Compound; Symmetry; System; Functional; Enthalpy difference with respect to the Pmn21 structure [meV/atom]
HAuO2; Pnnm, No. 58; pressurized to 10 GPa; PET-OMat-S (machine-learned potential); 7.130